When the complex formed by Si replacing Al and Si replacing Al in α-Al2O3 (charge +1, spin 1/2, about C1 symmetry, nucleus: Al with 6 O at 1.84 to 1.98 Å, 3.36 Å from the atom with the most spin) is calculated with PBEsol on HSE06 geometries (remark: this charge is never the stable one; the isotropic part lacks core polarization), the isotropic ²⁷Al hyperfine coupling a is 25.1 MHz and the axial ²⁷Al hyperfine coupling b (A∥ = a + 2b) is 1.15 MHz.
We ran r2SCAN on HSE06 geometries on Be on Al's site next to S on N's site in wurtzite AlN (space group P63mc) (charge +1, spin 1/2, about Cs symmetry, nucleus: Al with 4 N at 1.87 to 1.90 Å, 1.9 Å from the atom with the most spin, mean of 2 alike) (remark: the isotropic part lacks core polarization) and found that its isotropic ²⁷Al hyperfine coupling a is -26.8 MHz and its axial ²⁷Al hyperfine coupling b (A∥ = a + 2b) is 0.93 MHz.
We ran DD-PBE0 on HSE06 geometries on the complex formed by Si replacing Ge and Al replacing Ge in rutile GeO2 (space group P4_2/mnm, No. 136) (charge 0, spin 1/2, about Cs symmetry, nucleus: Al with 6 O at 1.84 to 2.01 Å, part of the defect, 2.01 Å from the atom with the most spin) (remark: the isotropic part lacks core polarization) and found that its isotropic ²⁷Al hyperfine coupling a is -12.6 MHz and its axial ²⁷Al hyperfine coupling b (A∥ = a + 2b) is 0.91 MHz.